Computed values

formula; symmetry; theory; result
IrSbTe4; Pca21; r2SCAN+rVV10; "mass per unit volume 8.37 g/cc; energy above the lowest-energy combination of other phases 60 meV/atom; cohesive energy per atom 3.59 eV atom⁻¹; total density of states (TDOS) at E_F 0.30 per eV per atom"
CuCoIn₂Se₅; P1, No. 1; r2SCAN+rVV10; "mass per unit volume 5.98 g/cc; energy above the lowest-energy combination of other phases 36 meV/atom; cohesive energy per atom 3.60 eV atom⁻¹"
La₂Sn₂Te; Amm2, No. 38; DFT-r2SCAN; "mass per unit volume 6.65 g/cc; energy above the lowest-energy combination of other phases 48 meV/atom; cohesive energy per atom 4.48 eV atom⁻¹; total density of states (TDOS) at E_F 0.57 per eV per atom"
ZrW2O7; P63mc; r2SCAN+rVV10; "mass per unit volume 6.74 g/cc; energy above the lowest-energy combination of other phases 262 meV/atom; cohesive energy per atom 6.74 eV atom⁻¹; total density of states (TDOS) at E_F 0.04 per eV per atom"